First-principles data

## Ag1 Ca2 Ga5 (P21/m, monoclinic)
GGA-PBEsol results
density of states within about 0.4 eV of the Fermi level: 0.311 states/eV per atom

## B2 Ir7 Y3 (C2/m, monoclinic)
HSE results
density of states within about 0.4 eV of the Fermi level: 0.584 states/eV per atom

## As2 Bi1 La4 Sb1 (P2/m, monoclinic), neutral interstitial H, 32-atom cell
rVV10 results
remark: doubtful: the average over energy may be far from the value at the Fermi level itself, and can even change the other way
density of states within about 0.4 eV of the Fermi level: 0.376 states/eV per atom

## Ga1 Pt1 Rh2 Sc4 (R-3m, rhombohedral), neutral missing Ga atom, 32-atom cell
GGA-PBEsol results
density of states within about 0.4 eV of the Fermi level: 0.569 states/eV per atom

## Mo1 Pt2 (Cmcm, orthorhombic), Pb dopant on a Mo site, 1 in 12
LDA results
density of states within about 0.4 eV of the Fermi level: 0.624 states/eV per atom

## C4 N1 Zr5 (C2/m, monoclinic), neutral missing Zr atom (site 3 of 3), 30-atom cell
HSE results
density of states within about 0.4 eV of the Fermi level: 0.210 states/eV per atom

## Sb4 Te7 Y1 (P-3m1, trigonal), Sn dopant on a Sb site (3-fold site), 1 in 12
r2SCAN+rVV10 results
density of states within about 0.4 eV of the Fermi level: 0.345 states/eV per atom

## Ag2 La1 Si2 (I4/mmm, tetragonal)
r2SCAN+SOC results
density of states within about 0.4 eV of the Fermi level: 0.256 states/eV per atom

## Cd1 Ni4 Pr1 (F-43m, cubic), Ga dopant on a Cd site, 1 in 4
GGA-PBEsol results
density of states within about 0.4 eV of the Fermi level: 1.721 states/eV per atom
spin polarisation near the Fermi level: 65.87 %
net spin moment of the cell: 4.714 μB
largest spin moment on one atom: 1.627 μB

## BaPdSnSi2 (I4mm), neutral Si-on-Sn antisite, 25-atom cell
HSE results
density of states within about 0.4 eV of the Fermi level: 0.301 states/eV per atom

## YPt5As (P4/mmm)
optPBE-vdW results
density of states within about 0.4 eV of the Fermi level: 0.293 states/eV per atom

## B6 Ca1 Cr2 (Immm, orthorhombic), neutral missing B atom (site 1 of 2), 27-atom cell
r2SCAN+rVV10 results
density of states within about 0.4 eV of the Fermi level: 0.382 states/eV per atom

## Ba2 Cu1 O3 (Immm, orthorhombic), Sb dopant on a Cu site, 1 in 5
HSE results
remark: doubtful: the average over energy may be far from the value at the Fermi level itself, and can even change the other way
density of states within about 0.4 eV of the Fermi level: 0.095 states/eV per atom

## MgIrZn2 (I-4m2), Ag substituting for Mg, 1 in 9
r²SCAN results
density of states within about 0.4 eV of the Fermi level: 0.355 states/eV per atom

## Au1 Hf1 In1 (P-6m2, hexagonal)
GGA-PBEsol results
remark: doubtful
density of states within about 0.4 eV of the Fermi level: 0.470 states/eV per atom

## B1 Co6 Sc2 (Fm-3m, cubic), neutral missing Sc atom, 36-atom cell
GGA-PBEsol results
density of states within about 0.4 eV of the Fermi level: 1.118 states/eV per atom
spin polarisation near the Fermi level: -55.49 %
net spin moment of the cell: 20.93 μB
largest spin moment on one atom: 1.126 μB

## Hf3 Mn1 Pd2 (P4mm, tetragonal)
GGA-PBEsol results
density of states within about 0.4 eV of the Fermi level: 0.694 states/eV per atom
spin polarisation near the Fermi level: -8.68 %
largest spin moment on one atom: 3.208 μB

## B1 N2 Zr4 (Cmcm, orthorhombic), C dopant on a N site, 1 in 12
MGGAC results
density of states within about 0.4 eV of the Fermi level: 0.397 states/eV per atom

## In1 Ni3 (P63/mmc, hexagonal), vanadium dopant on an In site, 16.7% V
optB88-vdW results
density of states within about 0.4 eV of the Fermi level: 1.159 states/eV per atom
net spin moment of the cell: 0.015 μB
largest spin moment on one atom: 0.003 μB

## Mn1 O6 Pt3 (Cmmm, orthorhombic), neutral missing Pt atom (6-fold site), 30-atom cell
GGA-PBEsol results
remark: not the ground state; doubtful: the moment doesn't fit the electron count, so bands are partly filled on this k-mesh
density of states within about 0.4 eV of the Fermi level: 0.282 states/eV per atom
spin polarisation near the Fermi level: 46.28 %
net spin moment of the cell: 11.2 μB
largest spin moment on one atom: 3.541 μB

## Co4 Fe1 Nb1 (F-43m, cubic), neutral missing Nb atom, 24-atom cell
N12 results
density of states within about 0.4 eV of the Fermi level: 1.319 states/eV per atom
spin polarisation near the Fermi level: -53.80 %
net spin moment of the cell: 29.77 μB
largest spin moment on one atom: 2.665 μB

## Au2 Ga5 (C2/c, monoclinic)
BEEF-vdW results
density of states within about 0.4 eV of the Fermi level: 0.275 states/eV per atom

## Cu1 Ge4 Pt3 Y2 (P-4m2, tetragonal)
r²SCAN results
density of states within about 0.4 eV of the Fermi level: 0.395 states/eV per atom

## Cr1 Mo1 N4 Ta2 (P-6m2, hexagonal), Sn dopant on a Cr site, 1 in 4
HSE results
density of states within about 0.4 eV of the Fermi level: 0.254 states/eV per atom